Calculated properties

NH/TiN(111) (1 ML, bulk-continuation N sites), Ga atom (in C2H6Ga; bonded to 2 C, and to 2 N of the surface) of the adsorbed product of the step N-H* + GaMe3 → N-GaMe2* + CH4, coverage 1.08 per nm² / r2SCAN ΔSCF on r2SCAN+rVV10 geometries (remark: not checked against measurements; an idealized termination; the product may have lower forms; the hole is probably overscreened in this small cell) / work-function-corrected Ga 2p3/2 core-level shift relative to Ga bonded to 3 C in gaseous GaMe3 (adsorbate-free surface Φ added): -3.60 eV / final-state (screening) part of the Ga 2p3/2 shift (relative to Ga bonded to 3 C in gaseous GaMe3, after adding the adsorbate-free surface's work function): -2.23 eV
a-InGaZnO (In:Ga:Zn = 3:2:1), Zn atom (bonded to 5 O; 3.06 Å from the defect) at an O vacancy with one H 2.9 Å away (charge -1; as H on metal; the missing O was bonded to 1 In, 1 Ga and 2 Zn; the metals nearest to the vacant site are Ga at 1.7 Å, In at 1.9 Å, Zn at 2.2 Å, Zn at 2.3 Å and In at 3.6 Å) / r2SCAN (remark: not checked against measurements; a learned potential made the glass; it may ionize in a larger cell; metals trap two of the electrons, and in HSE06 such forms are almost never as stable as charge +1; without the cell's charged background, about 0.2 eV higher per unit of positive charge; with the core hole its sign may differ) / initial-state contribution to the Zn 1s binding energy shift from the average over Zn atoms in the defect-free film: -0.15 eV / initial-state ΔBE(Zn 1s) vs. the same atom without the defect: 0.07 eV
the reaction SiF4* → SiF3* + F* on Ru/Si-terminated CsCl-type RuSi(110) precovered with 3.1 Cl per nm², 0.97 nm² cell / r2SCAN+rVV10//rev-vdW-DF2 (remark: not checked against measurements) / reaction energy with each species adsorbed separately: -0.36 eV
wet-etch step in which aqueous OH⁻ breaks the Si-Ge bond of the SiGe cluster model Si(GeH3)(OH)2-GeH3, 4 further explicit waters, etchant at 1 mol/L, associative path / r2SCAN-D4/SMD//B3LYP-D4 (remark: this method missed its lab check; ωB97M-V's barriers for Ge and SiGe are far above those from measured etch rates) / ΔG‡(25 °C, largest rise from reactants or any earlier minimum): 57.3 kJ mol⁻¹ / log10 of the per-bond transition state theory rate in s⁻¹ at 25 °C in 1 M etchant: 2.8
thermal AB-cycle ALD of WSi2 (A = W(C6H6)2, B = SiH3N(CH3)2) on Si-terminated tetragonal WSi2(112), doses: 10 Pa for 2 s then 100 Pa for 10 s, with 5 s purges / a mean-field microkinetic model on RPBE//rev-vdW-DF2 (worse than guessing on published processes) (remark: this model missed its lab check; the model has no sink for the precursor's carbon, so any that stays limits growth; saturation is unsure, as dense layers rebuild the surface; no growth of WSi2, with solid SiC favoured; that may be false, as this functional puts deposition too far uphill) / net growth per cycle of silicon at a deposition temperature of 400 °C: 0.0079 atoms/nm² / net growth per cycle of tungsten at a deposition temperature of 400 °C: 0.00 atoms/nm²
Pd (Fm-3m), interstitial S at the 1/2⟨110⟩ edge dislocation, Burgers vector 1/2⟨110⟩, line along ⟨112⟩, glide plane (111), one defect per 9.5 Å of line / RPBE on PBEsol geometries (remark: the same calculation in r2SCAN missed its lab check in other metals) / dislocation binding energy Eb (Eb > 0 means attraction): 1.08 eV
wet-etch step in which aqueous HF2⁻ breaks the Si-Sn bond of the SiGeSn cluster model SiH2(OH)-SnH3, 3 further explicit waters, etchant at 1 mol/L, associative path / LC-ωPBE-D3(BJ)/SMD//B3LYP-D4 (remark: this method missed its lab check) / free energy of TS5 (2 H transfers) relative to isolated reactants at 25 °C: 27.3 kJ mol⁻¹ / Gibbs free energy change from the separated reactants to the product complex at 25 °C: -78.5 kJ mol⁻¹
rutile (titanium dioxide), Co_Ti center / r2SCAN / Co local moment for q = -2 (PAW sphere): 2.62 Bohr magnetons / Co local moment for q = -3 (PAW sphere): 2.10 Bohr magnetons
polar orthorhombic (Pca21) ZrO2 with Be on 3.12% of the cation sites and compensating vacancies on 1.56% of the O sites, (001) film at 0% biaxial strain, one quasi-random Zr31BeO63 cell, uniform polarization reversal through the tetragonal structure / r2SCAN (remark: not checked against measurements) / energy barrier to polarisation reversal, ΔEb: 22.5 meV per formula unit / ΔE between final and initial polarization states, E_final − E_initial, with dopants kept on their original sites: 4.7 meV per formula unit / c-axis spontaneous polarization, half the polarization change on switching: 46.5 μC/cm2
wurtzite AlN:Mg,Hf (25 cation% Mg, 25 cation% Hf, dopants filling adjacent basal cation planes sequentially), stress-free, Al24Mg12Hf12N48 cell, lowest unconstrained path found for polarization reversal in 48 formula units / r2SCAN (remark: not checked against measurements; its saddle is one of uniform reversal) / energy barrier to polarisation reversal, ΔEb: 53.8 meV per formula unit
InP (F-43m), Ga on P's site at the P core of the 30° Shockley partial, Burgers vector 1/6⟨112⟩, line along ⟨110⟩, glide plane (111), core structure: glide set, with its core atoms paired along the line, one defect per 16.7 Å of line / r2SCAN (remark: this method missed its lab check in Si) / Eb to the dislocation (q = 0, Eb > 0 attractive): 1.30 eV / Eb to the dislocation (q = -1, Eb > 0 attractive): 1.25 eV / Eb to the dislocation (q = -2, Eb > 0 attractive): 1.20 eV
gas-phase protonolysis VOCl3 + (CH3)3CNH2 → VO((CH3)3CNH)Cl2 + HCl / transition-state theory with Eckart tunneling on PBE0-D3(BJ)//ωB97X-D3(BJ) (remark: the same calculation in ωB97M-V missed its lab check on rates) / log₁₀ of the rate coefficient in cm³ molecule⁻¹ s⁻¹ at 100 °C in the high-pressure limit: -19.9 / log₁₀ of the rate coefficient in cm³ molecule⁻¹ s⁻¹ at 200 °C in the high-pressure limit: -19.0 / log₁₀ of the rate coefficient in cm³ molecule⁻¹ s⁻¹ at 300 °C in the high-pressure limit: -18.3 / log₁₀ of the rate coefficient in cm³ molecule⁻¹ s⁻¹ at 400 °C in the high-pressure limit: -17.8
decomposition of TaI* to Ta* and I* on the (10-12) surface of TaSi2, Si-terminated and precovered with 15.7 Si per nm², 1.53 nm² cell / r2SCAN+rVV10//rev-vdW-DF2 (remark: the same calculation in rev-vdW-DF2 missed its lab check on clean surfaces' barriers; the surface itself rearranges; the layer rearranges into a lower form than its reference; an adsorbed state may be short-lived; counts from the reactant's rearranged layer; the top may be too high, as its layer is in a higher form than the reactant's; the layer is metastable) / transition-state energy relative to the separately adsorbed products: 0.30 eV
the reaction Hf(CH3O)(MeCp)2(NH2)* → Hf(MeCp)2(NH2)* + CH3O* on Hf/N-terminated HfN(100) / harmonic transition-state theory on RPBE//rev-vdW-DF2 / log10 of the forward rate constant in s⁻¹ at 200 °C: -0.2 / log10 of the forward rate constant in s⁻¹ at 300 °C: 2.1 / log10 of the forward rate constant in s⁻¹ at 400 °C: 3.6 / common logarithm of the rate constant of the back reaction in s⁻¹ per site, at 300 °C and unit coverages: 1.8
HfF4(100) facet, ligand transfer F* + WCl6 → Cl* + WFCl5, which hands Cl to a top Hf atom (originally bonded to 6 F), 1.52 nm² cell / transition-state theory on ωB97M-V//r2SCAN+rVV10 (remark: r2SCAN+rVV10 missed its lab check on barriers) / base-10 logarithm of the forward rate per unoccupied site in s⁻¹, from the gas at 1 Torr, 150 °C: 2.2 / base-10 logarithm of the forward rate per unoccupied site in s⁻¹, from the gas at 1 Torr, 250 °C: 1.8 / base-10 logarithm of the forward rate per unoccupied site in s⁻¹, from the gas at 1 Torr, 350 °C: 1.5 / log10 k (k in s⁻¹) at 150 °C, starting from the adsorbed state: 3.7 / log10 k (k in s⁻¹) at 250 °C, starting from the adsorbed state: 5.4 / log10 k (k in s⁻¹) at 350 °C, starting from the adsorbed state: 6.5
excess helium atom in a-Ti37Al27C36, mean over cells, without zero-point energy / RPBE on rescaled r2SCAN geometries (remark: not checked against measurements; a site's energy may be too low, if the glass itself settled; a cell of the glass isn't fully settled; a most stable site has a host atom moved to another place, and a lower one may have been missed; a learned potential made the glass) / E_sol per atom at the most stable site, He gas reference: 1.54 eV
Si4O5N2 glass, reaction Si-N + H2 → Si-H + H-N of one molecule with one Si-N bond, at one 1.73 Å bond picked as typical, with the attacked Si bonded to 2 O and 2 N, and the leaving N to 3 Si at angles of 131° and 131° to the bond / PBE0-D3(BJ) on r2SCAN+rVV10 geometries (remark: a learned potential made the glass; the attacked bond doesn't fully break) / calculated cell bandgap at the Γ point after the reaction: 5.84 eV
TaN (P-62m), Al migration by the vacancy mechanism, on Ta's site, paired with a vacancy of Ta / RPBE on r2SCAN geometries (remark: not checked against measurements; may not be converged with the cell's size) / solute–vacancy binding enthalpy at 0 K (positive when the pair is bound): -0.30 eV
a-InGaZnO (In:Ga:Zn = 5:1:6), Zn atom (bonded to 3 O; to 4 O without the defect; 1.68 Å from the defect) at an O vacancy (charge 0; the missing O was bonded to 2 In and 2 Zn; nearest metals In at 1.7 Å, Zn at 1.7 Å, In at 2.4 Å, Zn at 2.7 Å and Zn at 3.1 Å) / r2SCAN (remark: not checked against measurements; a learned potential made the glass; with the core hole its sign may differ) / initial-state contribution to the Zn 1s binding energy shift from the average over Zn atoms in the defect-free film: 0.69 eV / initial-state ΔBE(Zn 1s) vs. the same atom without the defect: 0.75 eV
baddeleyite-type hafnium oxide, Ba_Hf-Cu_i, charge +1, spin 1, about C1 symmetry, nucleus: O with 2 Hf at 2.01 to 2.05 Å, 1 O at 2.04 Å and 1 Ba at 2.44 Å, 3.82 Å from the atom with the most spin / HSE06 / ¹⁷O principal hyperfine coupling constant (smallest in magnitude): 5.45 MHz / ¹⁷O A-tensor eigenvalue of intermediate magnitude: 6.14 MHz / principal component of A(¹⁷O) with the largest absolute value: -108 MHz / core-polarization contribution to the ¹⁷O isotropic hyperfine coupling constant: 32.5 MHz
MgZnO2 (Pmc21) with Sn on 6.25% of the Zn sites (1.3×10²¹ cm⁻³), ordered alloy, periodic array of neutral dopants, at the undoped r2SCAN lattice, no spin-orbit coupling / TASK on r2SCAN geometries (remark: not checked against measurements; one dopant per cell can't show mixed charge states) / number of itinerant carriers in the host bands per dopant: 0.00
(101) surface of α-cristobalite SiO2 with 4.9 Q³ silanols per nm², reaction Zn-O-H* + SiH3(NiPr2) → Zn-O-SiH3* + HNiPr2 (next cycle's ligand exchange; following O-H* + ZnMe2 → O-ZnMe* + CH4 and then O-ZnMe* + H2O → O-Zn(OH)* + CH4; the grafted Zn is bonded to one O and one OH of the surface), 1.63 nm² cell / HSE06-D3(BJ)//r2SCAN+rVV10 (remark: the reference surface relaxed to a lower form) / calculated HOMO–LUMO gap of the thin slab before reaction (including surface states): 6.74 eV / top of the slab's occupied states referenced to vacuum before the step: -8.24 eV / slab LUMO energy relative to vacuum before the reaction step: -1.49 eV / calculated gap between the highest occupied and lowest unoccupied levels of the reacted thin slab (surface states included, any gaseous product removed): 6.82 eV / top of the slab's occupied states referenced to vacuum after the step once any gaseous product has left: -8.26 eV / E_LUMO of the reacted slab vs. vacuum (any gas-phase product removed): -1.44 eV
selenium-doped AlP (F-43m) with a dopant concentration of 7.6×10²⁰ atoms/cm³ (3.12% of the phosphorus replaced), periodic array of neutral dopants, at the undoped r2SCAN lattice / r2SCAN (remark: not checked against measurements) / SOC correction to EF − EC in a rigid-band model of the pristine host at equal electron density: 0.000 eV
transition state of the gas-phase oxidative addition WCp2 + HBr → WHCp2Br, singlet path / ωB97X-D3(BJ) / magnitude of the imaginary wavenumber: 601 cm-1 / overall charge on the first reactant's atoms by Hirshfeld (stockholder) partitioning: -0.21 e
[Pb(C2H3O2)(H2O)3]⁺(aq) + C2H3O2⁻(aq) ⇌ [Pb(C2H3O2)2(H2O)](aq) + 2 H2O, ligand, in any protonation state: acetate / ωB97M-V/SMD//B3LYP-D4 with no outer waters (remark: this method missed its lab check; the method's mean absolute error on like measurements is 9.3 log units) / log10 of the stability constant at 25 °C: 7.1 / standard molar Gibbs energy of reaction at 25 °C: -40.7 kJ mol⁻¹
gaseous GeCl3(NiPr2), name: trichloro(diisopropylamino)germane / binary-encounter-Bethe (BEB) theory on G0W0 levels//ωB97X-D3(BJ) (remark: not checked against measurements) / total electron ionization cross section at 10 eV: 0.138 Å² / total electron ionization cross section at 12 eV: 0.563 Å² / total electron ionization cross section at 15 eV: 3.88 Å² / total electron ionization cross section at 20 eV: 11.5 Å² / total electron ionization cross section at 30 eV: 22.4 Å² / total electron ionization cross section at 50 eV: 31.0 Å²
4H-silicon carbide, substitutional Cl impurity at the C site next to a substitutional vanadium impurity at the Si site, 4H polytype, charge -1, spin 3/2, on the hexagonal site of C and the hexagonal site of Si, about Cs symmetry, nucleus: C with 3 Si at 1.83 to 1.84 Å and 1 V at 1.99 Å, 1.99 Å from the atom with the most spin, mean of 3 alike / HSE06 / A(¹³C) principal value (smallest in magnitude): -7.56 MHz / middle principal component of the carbon-13 HFC tensor (ordered by magnitude): -8.93 MHz / largest-magnitude principal component of the carbon-13 HFC tensor: -10.4 MHz / core contribution to A_iso(¹³C): 1.57 MHz
beta-silicon nitride (P6_3/m), C_Si-Hf_Si, net spin 0 μB at charge -2 and 1 μB at charge -3 / r2SCAN (remark: it has rearranged away from the named sites; such barriers missed their lab check, and real ones can be far lower) / classical electron capture barrier at charge -2 from the configuration coordinate diagram: 0.02 eV / nonradiative electron capture barrier in the Marcus approximation, charge state -2 before capture: 0.01 eV
wurtzite gallium nitride, Be_Ga-Be_Ga, charge -1, spin 1/2, about Cs symmetry, nucleus: Ga with 4 N at 1.93 to 1.98 Å, 2.88 Å from the atom with the most spin / PBEsol on HSE06 geometries (remark: the isotropic part lacks core polarization) / ⁶⁹Ga isotropic hyperfine coupling: -11.0 MHz / ⁶⁹Ga anisotropic hyperfine parameter b (A∥ = a + 2b): 0.41 MHz
diffusion of the interstitial H along the Σ3 (112)[1-10] symmetric tilt grain boundary in L12 Al3Sc / r2SCAN (remark: not checked against measurements) / migration barrier along [1-10]: 0.56 eV / migration barrier along [11-1]: 0.71 eV / lowest-direction migration energy relative to bulk: 0.41 eV / migration barrier in the easiest direction minus the bulk's, plus the segregation energy: -0.34 eV
ruthenium (0001) bearing a complete H adlayer in the fcc positions, Ga atom (bonded to 3 Cl, and to Ru of the surface) of intact adsorbed GaCl3, coverage 0.99 per nm² / PBEsol ΔSCF on r2SCAN+rVV10 geometries (remark: its lab check passed, but had no case like this; its calibration, in a metal, may not carry over) / Ga 2p3/2 core-level binding energy relative to EF (calibrated against one experimental peak): 1116.67 eV
interstitial H near the interface of amorphous Al2O3 on ZnO(11-20), 2.3 Å into the ZnO from interface 1, bonded to 1 O at charge +1, bonded to 2 Zn at charge -1 / HISS (remark: one site in one model; the same calculation in HSE06 missed its lab check) / Hubbard U of the defect level, U_eff, with q = 0 as the middle charge state: -3.96 eV